Compound; Symmetry; Case; Theory; Result
As2SO2; C2, #5; (001) in-plane biaxial strain of +1.5%; HSE06+D3; "calculated minimum vertical band gap 4.024 eV; directionally averaged hole effective mass (harmonic mean) 1.087 mₑ; ΔE vs. the undeformed cell 1.966 meV atom⁻¹; average in-plane stress (tensile positive) 1.015 GPa"
CoPt2Ni9; P-3m1; -; r²SCAN; cell volume per atom 11.6 Å3/atom
GaBN2; P3m1, #156; -; rMS-RPBEl; calculated Eg 3.39 eV
PtCo4Ir3; P4mm, #99; -; LDA; "D(E) averaged from about 0.2 eV below to about 0.2 eV above EF 1.310 states/eV per atom; degree of spin polarisation around EF -9.72 %; largest local magnetic moment (spin contribution) 1.574 μ_B"